Calculated properties

formula; space group; system; theory; remark; result
ordered ZnGa0.5In1.5O4; Cm, #8; -; DFT-PBEsol; doubtful: it includes the strain energy of another functional's geometry; formation energy from the elements -1.64 eV per atom
LiLu4AlSe8 (lithium lutetium aluminum selenide); F-43m, #216; +1.2% isotropic strain within the (110) plane; HSE06@PBE; -; calculated smallest direct gap 1.398 eV
L12 Pt3Zn; -; -; DFT-PBEsol; -; formation energy from the elements -0.32 eV per atom
VSeTe; -; sheet; DFT-PBE; doubtful: the gap is so narrow that the bands may be inverted; me* 0.26 m₀
WSeTe; P-6m2; +1.5% biaxial strain in the (0001) plane, other dimensions held; DFT (LDA); -; calculated smallest direct gap 0.554 eV
CrS2; P-3m1; -; rev-vdW-DF2; doubtful: the cells may be in different spin or electronic states, so their differences needn't come from the stated change; energy per atom referenced to the R-3m structure -49.11 meV per atom
VHI; P6_3/mmc, #194; at 6 GPa; DFT (LDA); -; magnetic moment 1.00 μB/atom
CuAlNCl; R3m, #160; -; DFT-PBE; -; formation energy from the elements -0.02 eV per atom
2H-molybdenum(IV) telluride; P6_3/mmc, #194; at 1 GPa; DFT (LDA); -; me* 0.43 m₀
MgCd2CoO4 (magnesium cadmium cobalt oxide); R3m, #160; -; CHGNet 0.3.0 (machine-learned potential); "not the ground state; without LO-TO splitting"; maximum zone-center phonon frequency (no LO-TO splitting) 495 cm⁻¹
KBaHfNbO6; F-43m; -; DFT (LDA); doubtful: it includes the strain energy of another functional's geometry; formation energy from the elements -3.32 eV per atom
WMo3S4Te4; Pm; +3% biaxial strain in the (001) plane; rev-vdW-DF2; -; calculated band gap 0.34 eV
InAlO3; R3m; -2.25% biaxial strain in the (10-10) plane; HSE06@PBE; -; calculated band gap 3.73 eV
MgZrCSe; P3m1, #156; -; PET-OMAD-S+D3(BJ) (machine-learned potential); -; formation energy from the elements -0.05 eV per atom
Cd2TiSnO6; R3; +2% biaxial strain in the (0001) plane; DFT (LDA); -; calculated smallest direct gap 2.076 eV
chromium oxide bromide; -; sheet; DFT-PBEsol; -; electron affinity 4.71 eV